DFT results

## SnTe$_{2}$O$_{6}$ in Pa$\bar{3}$
SevenNet-l3i5 (machine-learned potential) results
E$_{form}$: -1.21 eV atom⁻¹